DFT results

| crystal | system | theory | remark | result |
|---|---|---|---|---|
| beta-silicon nitride | Pd substitutional on Si, spin magnetic moments of 3 and 2 μB in charge states -1 and -2, respectively | DFT-HSE06 | the spin is unsure; such energies were too low in their lab check | E_em for electron capture at q = -1 (vertical, if radiative) 2.42 eV; vertical photoionisation energy for electron release from charge state -2 3.82 eV; vertical photoluminescence energy for hole capture at charge -2 1.95 eV; E_abs for hole photoemission to the valence band from q = -1 (vertical) 3.35 eV |
| 4H-silicon carbide | Os substitutional on Si, at the k site of the Si sublattice, magnetization 1 μB (charge state +1) and 0 μB (charge state 0), metastable geometry in charge state 0 | DFT-HSE06 | such energies were too low in their lab check | E_em for electron capture at q = +1 (vertical, if radiative) 1.79 eV; vertical photoionisation energy for electron release from charge state 0 2.28 eV; vertical photoluminescence energy for hole capture at charge 0 0.87 eV; E_abs for hole photoemission to the valence band from q = +1 (vertical) 1.35 eV |